Simulation summary

rutile cell of 8 TiO2 formula units with 1 Ti replaced with Mg and 1 O atom removed, most energetically favorable configuration examined, (101) film epitaxially constrained to the SnO2 lattice, symmetry P1 by DFT (PBEsol) (remark: not checked against measurements; for one orientation of the dopants; the film keeps a shear from its dopants' order) => strain imposed on the film's plane through the basal lattice constant (positive if tensile) 3.46 %, strain imposed on the film's plane through lattice constant c (positive if tensile) 8.01 %